{"formula": "La6As2SbBi3", "sg": "C2/m", "case": "(010)-plane biaxial strain: -1%", "xc": "PBEsol", "density of states within about 0.4 eV of the Fermi level [states/eV per atom]": 0.234, "energy relative to the unstrained cell [meV/atom]": 2.318, "mean in-plane stress, positive in tension [GPa]": -1.133}
{"formula": "YHfGe", "sg": "I4/mmm", "xc": "vdW-DF3-opt2", "calculated band gap [eV]": 0.00}
{"formula": "Ba2PtNi3", "sg": "R-3m", "xc": "PBEsol", "elastic constant C33 [GPa]": 144.3, "elastic constant C44 [GPa]": 29.88, "Poisson's ratio (Hill average)": 0.354, "longitudinal speed of sound in a polycrystal [km/s]": 3.684, "transverse speed of sound in a polycrystal [km/s]": 1.751, "elastic Debye temperature [K]": 223.8}
{"formula": "IrPt4Al5", "sg": "P4/mmm", "xc": "PET-OMat-S (machine-learned potential)", "elastic constant C44 [GPa]": 74.54, "Poisson's ratio (Hill average)": 0.414}
{"formula": "In2Cu3", "sg": "R-3m", "xc": "r²SCAN+rVV10", "remark": "doubtful: it includes the strain energy of another functional's geometry", "energy of formation [eV/atom]": 0.26}
{"formula": "SrCrO2", "sg": "P4/mmm", "case": "constrained to the SrCuO2 lattice", "xc": "PBEsol+SOC", "density of states within about 0.2 eV of the Fermi level [states/eV per atom]": 0.749, "largest spin moment on one atom [μB]": 2.668, "largest orbital moment on one atom, in size [μB]": 0.044}
{"formula": "SnGeSi2O8", "sg": "Pm", "case": "constrained to the TiGeSi2O8 lattice", "xc": "HSE06", "mean electron mass [m_e]": 0.40}
{"formula": "MnFeNi2", "sg": "Pmmm", "xc": "MEAM (force field)", "remark": "not the ground state", "volume [Å³/atom]": 11.6}
{"formula": "C4F6", "sg": "R-3m", "case": "at 4.5 GPa", "xc": "HSE06+D3", "calculated smallest direct gap [eV]": 7.536}
{"formula": "CuFe3Ni3", "sg": "R3m", "xc": "PBEsol", "spin polarisation near the Fermi level [%]": -46.77}
{"formula": "Nb3W3Ga2", "sg": "R32", "case": "+0.5% biaxial strain in the (11-20) plane", "xc": "CHGNet 0.3.0 (machine-learned potential)", "volume [Å³/atom]": 16.8}
{"formula": "TiCo6Al6", "sg": "Immm", "xc": "BEEF-vdW", "density of states within about 0.4 eV of the Fermi level [states/eV per atom]": 1.055, "spin polarisation near the Fermi level [%]": -34.58, "largest spin moment on one atom [μB]": 0.619}
{"formula": "U4ReOsAl6", "sg": "P-3m1", "case": "[0001] axis strained uniaxially by +3%", "xc": "PBEsol", "volume [Å³/atom]": 17.9}
{"formula": "La2MnCuSi4", "sg": "Amm2", "xc": "PBEsol", "lattice constant a [Å]": 4.088, "lattice constant b [Å]": 4.270, "lattice constant c [Å]": 16.79, "density [g/cm³]": 5.764, "mean distance to the nearest neighbour [Å]": 2.549}
{"formula": "Mn2RuZnC", "sg": "P4/mmm", "case": "on the lattice of Mn2CoZnC", "xc": "PBEsol", "calculated band gap [eV]": 0.00}
{"formula": "Ba2SnTiO6", "sg": "Fm-3m", "case": "-3% uniaxial strain along [110]", "xc": "HSE06", "volume [Å³/atom]": 13.1}
{"formula": "Zn5STe4", "sg": "I-4", "xc": "SevenNet-0 (machine-learned potential)", "energy of formation [eV/atom]": -0.53}
{"formula": "SrY2Se4", "sg": "P2/m", "xc": "HSE06", "bulk modulus [GPa]": 42}
{"formula": "Ag3AsO3", "sg": "R3c", "case": "+1.5% biaxial strain in the (0001) plane", "xc": "LDA", "calculated band gap [eV]": 1.95}
{"formula": "Ru2NiCuAl2", "sg": "P4mm", "xc": "MACE-MPA-0 (machine-learned potential)", "elastic constant C44 [GPa]": 112.2, "Poisson's ratio (Hill average)": 0.292, "longitudinal speed of sound in a polycrystal [km/s]": 6.116, "transverse speed of sound in a polycrystal [km/s]": 3.315, "elastic Debye temperature [K]": 469.5}
{"formula": "Ba2SrRuS6", "sg": "I4/m", "case": "at 4.5 GPa", "xc": "HSE06", "largest spin moment on one atom [μB]": 0.000}
{"formula": "Mg4Pt2Ag", "sg": "R-3m", "xc": "rev-vdW-DF2", "remark": "doubtful: it includes the strain energy of another functional's geometry", "energy of formation [eV/atom]": -0.62}
{"formula": "Al2SSe2", "sg": "Cc", "xc": "PBEsol", "shear modulus (Hill average) [GPa]": 21.81, "Young's modulus (Hill average) [GPa]": 53.13, "Poisson's ratio (Hill average)": 0.218, "longitudinal speed of sound in a polycrystal [km/s]": 4.200, "transverse speed of sound in a polycrystal [km/s]": 2.522}
{"formula": "Au6InAl", "sg": "P4/mmm", "xc": "HSE06", "density of states within about 0.2 eV of the Fermi level [states/eV per atom]": 0.293}